Simulation summary

Crystal, Symmetry, Case, Method, Remark, Result
Cu2BaSi(10-10), P6_3/mmc, 10.7 Å film, MACE-MPA-0 (machine-learned potential), -, E_surf 0.92 J m⁻²
geikielite (MgTiO3), R-3, -, rigid-ion Morse (force field), -, G_VRH 78.91 GPa; polycrystalline Young's modulus (Hill) 204.1 GPa; C11 324.1 GPa; C12 127.8 GPa; C13 81.63 GPa; C33 267.8 GPa
Ag5Zr3(110), P4/mmm, 4.7 Å film, HISS, -, calculated Eg 0.00 eV
VIr5, Amm2, -, PBEsol+DMFT, -, largest long-lived d-shell local moment in the paramagnetic state 0.120 Bohr magnetons; maximum short-time (τ = 0) d-shell moment 1.831 Bohr magnetons; quasiparticle mass enhancement 1/Z 1.038
LuNaSe2(11-20), R-3m, 10.0 Å film, TM, -, conduction band minimum below the vacuum level 3.01 eV
TeAsCl, P63mc, "sheet, 2 layers", r²SCAN+D3(BJ), -, calculated Eg 0.43 eV
ordered CaSe0.5Te0.5, P4/mmm, "As-on-Se substitution, 10% As", MS-PBEl, "doubtful: differences from other cells or methods may come from unequal k-meshes, smearings or other settings", maximum site-projected spin moment 0.296 Bohr magnetons
Hf2Ge, I4/mcm, "Ga-on-Ge substitution, 1 in 8", HSE06, -, electronic DOS in a window of about ±0.4 eV centered on the Fermi energy 0.343 states/eV per atom